Simulation summary

When Y4PdPt3 [Pmm2] is calculated with r2SCAN meta-GGA, the interband ε2 at 3 eV is 11 and the interband ε2 at 5 eV is 7.6.
When Hf3TiCu2 [P4mm] is calculated with r2SCAN meta-GGA, the electric field gradient Vzz at Ti is 0.79 ×10²¹ V/m², the (Vxx − Vyy)/Vzz at the Ti site is 0.00, the magnitude of CQ(Ti) is 4.74 MHz and the highest nuclear quadrupole resonance frequency of titanium is 1.02 MHz.
We ran r2SCAN meta-GGA on tetragonal intermetallic HfRh4Zn3 [P4/mmm] and found that its perceptual lightness L* is 77, its a* value is -2, its CIELAB b* is 1 and its CIELAB chroma C* is 2.
We ran r2SCAN meta-GGA on Yb3Co2H12 [P-3m1] and found that its magnetization is 0.002 T and its P(EF) is -84 %.
When triclinic C6H12MnO14P2 [P-1] is calculated with r2SCAN+U+rVV10, the electron density-of-states effective mass is 4.6 m₀, the effective density of states at the conduction band edge at room temperature is 2.5e+20 cm^-3, the separation between the lowest conduction band and the next one of the same spin is 0.36 eV, the energy offset to the CBM of the other spin channel is 0.00 eV, the mh* (DOS) is 13 m₀ and the effective density of states at the valence band edge at room temperature is 1.2e+21 cm^-3.
We ran r2SCAN meta-GGA on orthorhombic intermetallic VAu2 [Immm] and found that its volume-normalised absorption cross-section of a small spherical particle in water over 400–700 nm is 11 μm²/μm³ and its volume-normalised absorption cross-section of a small spherical particle in water over 700–1350 nm is 4.7 μm²/μm³.
We ran r2SCAN meta-GGA on tetragonal intermetallic Ta4Rh5In [P4/mmm] and found that its formation enthalpy is -0.51 eV atom⁻¹.
When Zn2GeAs3 [Cc] is calculated with r2SCAN meta-GGA, the As 4s-band center vs. EF (occupied states) is -10.55 eV, the n(As 4p) per atom summed over filled states is 4.0 and the As 4p-band center vs. EF (occupied states) is -2.48 eV.
We ran r2SCAN+U on monoclinic MgNi(TeO3)2 [C2/c] and found that its volume per atom is 12.4 A^3/atom.
We ran r2SCAN meta-GGA on orthorhombic intermetallic Ca2Rh3Al9 [Cmcm] and found that its ρλ product along the least favorable axis is 35.1 ×10⁻¹⁶ Ω m².
We ran r2SCAN meta-GGA on SrAg2InSn [Imm2] (remark: metallic, and in good metals electrons carry most of the heat) and found that its ratio of bulk modulus to shear modulus is 3.26, its longitudinal acoustic velocity is 3.30 km/s, its S-wave velocity VS is 1.54 km/s, its average sound speed v_avg is 1.73 km/s, its Debye temperature TD is 175 K and its κph,min is 0.41 W/(m·K).
We ran r2SCAN+rVV10 on monoclinic BaGaSb3 (barium gallium antimonide) [Cc] and found that its convex hull distance ΔE_hull is 114 meV/atom, its E_coh per atom is 3.24 eV atom⁻¹, its ρ_calc is 5.60 g cm⁻³ and its heat of formation with spin-orbit effects included is -0.511 eV atom⁻¹.